1T-PtSe$_2$, $\mathrm{Mg_{Pt}}$, site fraction 1/9
functional: HISS
mean density of states in a window of roughly ±0.4 eV centred on E$_F$: 0.188 states/eV per atom

Sr3TiCr2O9 [P3m1]
functional: GGA-PBEsol
mean density of states in a window of roughly ±0.4 eV centred on E$_F$: 0.378 states/eV per atom
largest on-site spin moment: 1.393 μ_B